Simulation summary

[DD-r²SCANH with spin-orbit coupling] Ag₃VO₄ (Pnma): smallest vertical gap relative to the band gap Eg, both from DD-r2SCANH = 0.07 eV
[DD-r²SCANH with spin-orbit coupling] beta-Ge₃N₄ (P6₃/m): smallest vertical gap relative to the band gap Eg, both from DD-r2SCANH = 0.00 eV
[DD-r²SCANH with spin-orbit coupling] TeO₃ (C2): smallest vertical gap relative to the band gap Eg, both from DD-r2SCANH = 0.14 eV
[DD-r²SCANH with spin-orbit coupling] Hg₃AsS₄Cl (P6₃mc): smallest vertical gap relative to the band gap Eg, both from DD-r2SCANH = 0.44 eV